Calculated properties

crystal, space group, case, method, result
ordered chalcopyrite ZnSnP₂, -, missing Zn atom (v_Zn), "r2SCAN, against HSE06's band edges", "defect's donor level, below the conduction-band bottom 1.09 eV; defect's acceptor level, above the valence-band top 0.58 eV; defect's deepest level, from the nearer band edge 0.58 eV"
BeGeSb2, I-42d, interstitial Br, "r2SCAN+rVV10, against HSE06's band edges", "defect's donor level, below the conduction-band bottom 0.03 eV; defect's deepest level, from the nearer band edge 0.03 eV"
Bi3ScS6, R-3, Ca on Bi's site, "r2SCAN, against HSE06's band edges", "defect's donor level, below the conduction-band bottom 1.78 eV; defect's acceptor level, above the valence-band top 0.66 eV; defect's deepest level, from the nearer band edge 0.66 eV"
In₃AlAs₄, P4̄3m, substitutional Cr on the In site (Cr_In), "r2SCAN+rVV10, against HSE06's band edges", "defect's donor level, below the conduction-band bottom 0.73 eV; defect's acceptor level, above the valence-band top 0.73 eV; defect's deepest level, from the nearer band edge 0.31 eV; peak of the defect's emission 0.52 eV; defect's classical barrier to capture 0.34 eV"